Calculated properties

encounter complex in the gas-phase protolytic reaction of HfCl4 with CH3SH yielding Hf(CH3S)Cl3 and HCl, total electron spin 0 | r2SCAN-D4//ωB97X-D3(BJ) (remark: not checked against measurements) | enthalpy at 298 K relative to the separated reactants -55.9 kJ/mol
La:HfO2, tetragonal P42/nmc, 6.25% cation-site substitution with 1.56% compensating and 1.56% additional uncompensated O-site vacancies, zero external stress, random alloy modelled by one Hf30La2O62 SQS | HSE06 on r2SCAN+rVV10 geometries (remark: the same calculation in r2SCAN+rVV10 missed its lab check; the tetragonal cell is distorted, and is tetragonal only on average) | energy relative to the polar Pca21 phase 25.8 meV per formula unit
amorphous oxide of Ga and Zn in the atomic ratio 2:1, O atom (bonded to 2 Ga and 1 Zn; 3.54 Å from the defect) at interstitial H (charge +1; as a hydroxyl; nearest metals Zn at 2.3 Å, Ga at 2.4 Å, Zn at 2.5 Å, Ga at 2.7 Å and Ga at 3.2 Å) | r2SCAN meta-GGA (remark: not checked against measurements; a learned potential made the glass; includes a lasting rearrangement of the glass; without the cell's charged background, about 0.2 eV higher per unit of positive charge; with the core hole its sign may differ) | initial-state O 1s binding-energy shift (relative to its element's mean in the defect-free film) -0.15 eV | initial-state O 1s binding-energy shift (relative to the same atom without the defect) 0.08 eV
gaseous AsH2(hmds), name: (bis(trimethylsilyl)amino)arsine | G0W0@ωB97X-D3(BJ)//ωB97X-D3(BJ) | binding energy of occupied level 7 (counted from the highest, with levels of like energy grouped) 12.9 eV | binding energy of occupied level 8 (counted from the highest, with levels of like energy grouped) 13.5 eV | binding energy of occupied level 9 (counted from the highest, with levels of like energy grouped) 13.8 eV | binding energy of occupied level 10 (counted from the highest, with levels of like energy grouped) 14.3 eV | binding energy of occupied level 11 (counted from the highest, with levels of like energy grouped) 14.7 eV | binding energy of occupied level 12 (counted from the highest, with levels of like energy grouped) 15.1 eV
HfZrO4 (Pc), Y on Zr's site next to interstitial H, polar orthorhombic phase, Hf and Zr in alternate (001) planes, charge +1, spin 1/2, about C1 symmetry, nucleus: O with 2 Hf at 2.06 to 2.33 Å, 1 Zr at 2.20 Å and 1 O at 2.34 Å, 2.34 Å from the atom with the most spin | DD-PBE0 on HSE06 geometries (remark: a lower, rearranged state exists) | isotropic ¹⁷O hyperfine coupling a -40.0 MHz | axial ¹⁷O hyperfine coupling b (A∥ = a + 2b) -54.7 MHz | quadrupole coupling eQVzz/h of ¹⁷O -5.33 MHz | net spin on the atom (in its Voronoi cell) 0.339 electrons
aq. reaction forming SnF2(OH)2 plus Sn(OH)4 from H2O plus Sn(OH)3(OSnF2(OH)), 1 M undissociated species in pure water, implicit solvent only | r2SCAN-D4/SMD//B3LYP-D4 (remark: checked against only a few measurements) | Gibbs energy of reaction at 25 °C -12.8 kJ/mol
baddeleyite-type HfO2, complex formed by hafnium-site tantalum and hafnium-site magnesium, charge 0, spin 1/2, about C1 symmetry, nucleus: Ta with 7 O at 1.88 to 2.27 Å, part of the defect, 3.72 Å from the atom with the most spin | r2SCAN on HSE06 geometries (remark: transition-metal guests' couplings missed their lab check; this charge is never the stable one; the isotropic part lacks core polarization; in a test radical the isotropic part was over 25% off the all-electron value) | axial ¹⁸¹Ta hyperfine coupling b (A∥ = a + 2b) -0.13 MHz
crystalline germanium (Fd-3m) with 6.8×10²⁰ cm⁻³ of magnesium impurities occupying 1.56% of the lattice sites, periodic dopants in the neutral charge state, undoped r2SCAN lattice vectors, spin-orbit effects omitted, bottom of the conduction band taken at L | r2SCAN meta-GGA (remark: not checked against measurements) | number of free holes per dopant 2